First-principles data

formula; space group; case; method; remark; result
Ti2Pt2Pd; P4/mbm; (100) surface, 14.6 Å film; DFT-r2SCAN; -; density of states within about 0.2 eV of the Fermi level 0.797 states/eV per atom
trigonal Cr3N; #149; neutral helium interstitial defect (He_i), supercell size: 24 atoms, chemical potential limit: N-rich; rev-vdW-DF2; doubtful: it includes the strain energy of another functional's geometry; formation energy 3.24 eV
rhombohedral Ga5Al2P4As3; #160; germanium dopant on an aluminum site (Ge_Al) (next to 1 As and 3 P), site fraction 1/6; DFT-r2SCAN; doubtful; "net spin moment of the cell 0.250 μB; largest spin moment on one atom 0.040 μB"
TiRhCoZn; F-43m; (110) surface, 6.2 Å film; HISS; -; density of states within about 0.2 eV of the Fermi level 0.496 states/eV per atom
Nb2IrCo3; P63/mmc; neutral Co vacancy, 36-atom cell, from the pure elements; DFT-r2SCAN; doubtful: the cells may be in different spin or electronic states, so their differences needn't come from the stated change; formation energy 0.30 eV
tetragonal BaRuP; #129; (1 0 1) surface, 7.4 Å thin film; r2SCAN+SOC; doubtful: it includes the strain energy of another functional's geometry; surface energy 0.94 J/m²
rhombohedral KIrF6; #166; (11-20) surface, 3.8 Å thin film; HISS; -; calculated band gap 3.03 eV
monoclinic Sn5Ge5Si2; #6; indium dopant on a germanium site (In_Ge) (next to 1 Ge and 3 Sn), site fraction 1/10; DFT-r2SCAN; -; substitution energy 0.48 eV
Sn2GeTe4; P-1; Sb substituting for Sn, 1 in 10; DFT-HSE06; -; substitution energy 0.29 eV
orthorhombic Ta2O5; #65; tin dopant on a tantalum site (Sn_Ta), site fraction 1/8; DFT-PBEsol; doubtful; "net spin moment of the cell 0.060 μB; largest spin moment on one atom 0.004 μB"
tetragonal Ru2NiAl2; #107; (1 1 0) surface, 6.2 Å thin film; DFT-HSE06; doubtful: it includes the strain energy of another functional's geometry; surface energy 2.11 J/m²
K4Cu2SbBi; Amm2; -; N12; -; formation energy -0.14 eV per atom
monoclinic HfTaCrN3; #12; -; MACE-MPA-0 (machine-learned potential); -; bulk modulus 209 GPa
tetragonal Hf4Fe; #87; -; LDA+SOC; -; net magnetic moment 0.04 μB per atom
Sc4ZrZn; P4/mmm; -; PET-MAD-S 1.6 (machine-learned potential); -; volume 22.8 Å³ per atom
tetragonal Sn5Ge11; #115; neutral tin vacancy defect (Vac_Sn) (site 2 of 3), supercell size: 32 atoms; DFT-HSE06; -; calculated gap between filled and empty levels 0.000 eV